Calculated properties

Q: What does r2SCAN+rVV10 give for Zr6FeCo5 (Cmmm)?
A: The near-Fermi-level density of states (DOS, window half-width ≈ 0.4 eV) is 0.542 states/eV per atom, the spin polarization near the Fermi level is 49.56 % and the largest on-site spin moment is 1.488 μ_B.